Computed values

Task: estimate the r2SCAN meta-GGA result for NbNi14Sb (No. 123).
Answer: log moment slope with log volume 1.30 and hydrostatic bulk modulus 208 GPa

Task: estimate the r2SCAN meta-GGA result for MoNi4Pd (F-43m).
Answer: log moment slope with log volume 4.30 and hydrostatic bulk modulus 241 GPa

Task: estimate the r²SCAN+U result for Mn3V2Si3O12 (No. 2).
Answer: log moment slope with log volume 0.02 and hydrostatic bulk modulus 161 GPa

Q: What does r2SCAN meta-GGA give for Mn24Co5 (No. 1)?
A: The log moment slope with log volume is 0.89 and the hydrostatic bulk modulus is 83.1 GPa.